Formula  Symmetry  Case  Theory  Remark  Result
bare Mo(110)  -  S atom (in C4H9S; bonded to C, and to 3 Mo of the surface) of reacted BuSH (split into C4H9S (on Mo) and H (on Mo)), coverage 0.89 per nm²  r2SCAN on r2SCAN+rVV10 geometries  other products may be lower  Bader charge on S in the ground state -0.68 e; Bader atomic charge q(S) in the core-hole final state, hole charge counted -0.56 e; adsorbate's uptake of Bader electrons in response to core ionisation (overstates the charge transfer) 0.76
Ru  P63/mmc  S on Ru's site at the top of the slip by 1/3[-12-10] on (10-10)  r2SCAN  -  QTAIM charge of S in the site adjacent to the fault plane -0.58 e; distance between sulfur and its closest atom, for S on the site nearest the fault plane 2.445 angstrom; QTAIM charge of S at a site remote from the fault -0.56 e; S nearest-neighbour distance far from the fault plane 2.358 angstrom; defect relaxation volume away from the fault, in the bulk-like region 1.5 Å3